{"compound": "KSn2Br5", "space_group": "I4/mcm", "method": "PET-OMat-S (machine-learned potential)", "volume per atom [Å³ per atom]": 34}
{"compound": "BaFCl", "space_group": "P4/nmm, No. 129", "system": "keeping the BaFBr lattice", "method": "HSE06@PBE", "calculated E_g [eV]": 6.9}